Calculated properties

Crystal & System & Functional & Remark & Quadrupole coupling C_Q of ¹¹⁵In [MHz] & Field-gradient asymmetry η \\
\hline
InGaZnO$_4$ in a low-density amorphous state at 5.24 g/cm³ & In atom (bonded to 5 O; 3.21 Å from the defect) at an O vacancy holding one H (charge +1; as H on metal; the missing O was bonded to 2 In and 1 Ga; nearest metals In at 2.0 Å, Ga at 2.0 Å, In at 2.1 Å, Ga at 3.0 Å and In at 3.5 Å) & DFT (r2SCAN) & such values missed their lab check, which had only other elements; a learned potential made the glass & 221 & 0.70 \\